Simulation summary

A surface Al atom (bonded to 5 O, and to S of the adsorbate; level with the adsorbate-free surface's top heavy atom) beside reacted H2S (split into SH (on Al) and H (on O)) on clean α-Al$_{2}$O$_{3}$(1-102) (θ = 0.82 nm⁻²) was studied in r²SCAN ΔSCF on r²SCAN+rVV10 geometries (remark: its lab check passed, but had no case like this; its calibration, in a metal, may not carry over; other products may be lower), where its BE(Al 2p3/2) relative to E$_{vac}$ of the surface prior to adsorption (single-line experimental calibration) equals 79.00 eV.
Within RPBE ΔSCF on r²SCAN+rVV10 geometries, a surface Al atom (bonded to 9 Al, and to C of the adsorbate; 0.3 Å above the adsorbate-free surface's top heavy atom) beside intact adsorbed hexafluorobutadiene on pristine aluminum (111) substrate (θ = 0.91 nm⁻²) (remark: its lab check passed, but had no case like this; at best metastable, as a reacted form is lower) is found to have a binding energy of the Al 2p3/2 photoemission line (zero at the Fermi level, calibrated using one measured line) of 72.59 eV and a binding energy offset of the aluminum 2p3/2 photoemission peak from the substrate's own peak of -0.06 eV.